Simulation summary

| Crystal | Symmetry | Case | Theory | Remark | Result |
|---|---|---|---|---|---|
| ordered Sn0.5Si0.5O2(110) slab | I4_1/amd | 4.6 Å film | PBEsol | doubtful: it includes the strain energy of another functional's geometry | surface energy γ 1.16 J m⁻² |
| ZrTaVSi6 | P2 | - | LDA+SOC | doubtful: it includes the strain energy of another functional's geometry | energy of mixing ΔE_mix (reference states: ZrTa2Si6 and ZrV2Si6, both in space group C222) 8.333 meV/atom |